Calculated properties

## monoclinic P21/c Hf₀.₇₅Zr₀.₂₅O₂ with 6.25% cation-site Ca doping and 3.12% of O sites vacant for charge compensation, no applied stress, one SQS realization with cell contents Hf₂₃Zr₇Ca₂O₆₂
HSE06 on r²SCAN+rVV10 geometries results
remark: not checked against measurements
HOMO offset relative to the polar orthorhombic Pca2_1 phase, with levels aligned at the anions: 0.01 eV
conduction band edge relative to that of the polar Pca21 phase, with levels aligned at the anions: 0.23 eV

## yttrium- and chlorine-doped tetragonal ZrO₂ (space group P42/nmc) with Y on 6.25% of the cation sites and Cl on 3.12% of the anion sites, no applied stress, one SQS realization with cell contents Zr₃₀Y₂O₆₂Cl₂
HSE06 on r²SCAN+rVV10 geometries results
remark: not checked against measurements
HOMO offset relative to the polar orthorhombic Pca2_1 phase, with levels aligned at the anions: 0.32 eV
conduction band edge relative to that of the polar Pca21 phase, with levels aligned at the anions: 0.09 eV